DFT results

IGZO (InGaZnO4) (space group R3m, rhombohedral), neutral nitrogen in an interstitial position, supercell size: 28 atoms by vdW-DF-C09 → net spin magnetic moment per cell 1.015 Bohr magnetons, largest single-site spin moment (m_max) 0.637 Bohr magnetons
YAg2Si2 (space group I4/mmm), Ti substituting for Y, 1 in 5 by PBEsol (remark: doubtful) → net spin magnetic moment per cell 0.225 Bohr magnetons
Al2PSb (space group R3m, rhombohedral), neutral antisite aluminum on the antimony sublattice (site 1 of 2), supercell size: 72 atoms by AM05 (remark: doubtful: the moment doesn't fit the electron count, so bands are partly filled on this k-mesh) → net spin magnetic moment per cell 0.504 Bohr magnetons, largest single-site spin moment (m_max) 0.034 Bohr magnetons
MgHgZnS3 (space group P3m1, trigonal), neutral zinc vacancy (site 2 of 2), supercell size: 48 atoms by r2SCAN (remark: doubtful: the moment doesn't fit the electron count, so bands are partly filled on this k-mesh) → net spin magnetic moment per cell 1.556 Bohr magnetons, largest single-site spin moment (m_max) 0.273 Bohr magnetons
germanium(IV) sulfide (GeS2) (space group I-42d, tetragonal), substitutional gold on the germanium site, on 1 of 10 sublattice sites by PBEsol → net spin magnetic moment per cell 1 Bohr magnetons, largest single-site spin moment (m_max) 0.096 Bohr magnetons
gamma-Ge3N4 (space group Fd-3m), Rh substituting for Ge (4-fold site), 1 in 12 by r2SCAN (remark: doubtful: the moment doesn't fit the electron count, so bands are partly filled on this k-mesh) → net spin magnetic moment per cell 0.834 Bohr magnetons, largest single-site spin moment (m_max) 0.483 Bohr magnetons
BiSF (space group Pnma, orthorhombic), substitutional tin on the bismuth site, on 1 of 8 sublattice sites by rVV10 (remark: doubtful) → net spin magnetic moment per cell 0.353 Bohr magnetons, largest single-site spin moment (m_max) 0.058 Bohr magnetons
Li2CuRhO4 (space group P2/m, monoclinic), neutral lithium vacancy (6-fold site), supercell size: 32 atoms by r2SCAN (remark: doubtful) → net spin magnetic moment per cell 1 Bohr magnetons
NaAgF4 (space group Fmmm, orthorhombic), substitutional magnesium on the sodium site, on 1 of 4 sublattice sites by MS2 → net spin magnetic moment per cell 1 Bohr magnetons, largest single-site spin moment (m_max) 0.199 Bohr magnetons
IrAlF6 (space group R-3, rhombohedral), neutral aluminum vacancy, supercell size: 32 atoms by LDA → net spin magnetic moment per cell 3 Bohr magnetons, largest single-site spin moment (m_max) 0.579 Bohr magnetons
BaScCuSe3 (space group P21/m), Br substituting for Se (next to 1 Cu and 2 Sc), 1 in 12 by r2SCAN (remark: doubtful) → net spin magnetic moment per cell 0.333 Bohr magnetons, largest single-site spin moment (m_max) 0.084 Bohr magnetons
CaV2O5 (space group Pmmn, orthorhombic), substitutional tantalum on the vanadium site, on 1 of 8 sublattice sites by BEEF-vdW (remark: doubtful: the moment doesn't fit the electron count, so bands are partly filled on this k-mesh) → net spin magnetic moment per cell 1.148 Bohr magnetons, largest single-site spin moment (m_max) 1.207 Bohr magnetons
MgZn6O7 (space group Imm2), neutral Zn vacancy (site 2 of 3), 28-atom cell by r2SCAN → net spin magnetic moment per cell 2 Bohr magnetons, largest single-site spin moment (m_max) 0.381 Bohr magnetons
Al3N2P (space group Cm, monoclinic), neutral nitrogen vacancy (site 4 of 4), supercell size: 36 atoms by r²SCAN+rVV10 → net spin magnetic moment per cell 1 Bohr magnetons, largest single-site spin moment (m_max) 0.077 Bohr magnetons
xifengite (Fe5Si3), substitutional aluminum on the iron site (15-fold site), on 1 of 20 sublattice sites by r²SCAN+rVV10 (remark: doubtful) → net spin magnetic moment per cell 33.09 Bohr magnetons
delafossite silver gallium oxide (space group R-3m, rhombohedral), substitutional vanadium on the silver site, on 1 of 7 sublattice sites by SCAN+rVV10 → net spin magnetic moment per cell 2.074 Bohr magnetons, largest single-site spin moment (m_max) 1.930 Bohr magnetons